When the (10-11) La3AlTiS7 surface (P63, hexagonal) (a half-occupied layer of S termination above S, from the bulk band edges) is calculated with DFT (r2SCAN), the electron affinity (EA) is 4.11 eV.

We ran DFT (r2SCAN) on the (101) surface of MgSb2O6 (P42/mnm) (ending in half a plane of O over half a plane of Mg, half a plane of O and O, from the bulk band edges) and found that its electron affinity (EA) is 5.55 eV.

When the (001) ordered GeSe0.5S0.5 surface (P21/m, monoclinic) (Ge termination above S, from the bulk band edges) is calculated with r2SCAN+rVV10, the electron affinity (EA) is 3.69 eV.

We ran hybrid DFT (HSE06) on the (100) surface of TiV2O4 (Fd-3m) (ending in half a plane of V2O4 over Ti, from the bulk band edges) and found that its electron affinity (EA) is 2.92 eV.

When the (10-1) WP3O9 surface (Cc, monoclinic) (O termination above O, O and W, from the bulk band edges) is calculated with r2SCAN+U, the electron affinity (EA) is 4.28 eV.

When the (100) RbSb2 surface (C2/m, monoclinic) (Rb termination above Sb, from the bulk band edges) is calculated with r2SCAN+rVV10, the electron affinity (EA) is 2.04 eV.

We ran hybrid DFT (HSE06) on the (101) surface of Mn(OH)Cl (Pnma) (ending in Cl over Cl and H, from the bulk band edges) and found that its electron affinity (EA) is 2.57 eV.

When the (100) surface of olivine-type CaYGaO4 (Pnma) (ending in O over 2 Ca, from the bulk band edges) is calculated with hybrid DFT (HSE06), the electron affinity (EA) is 0.92 eV.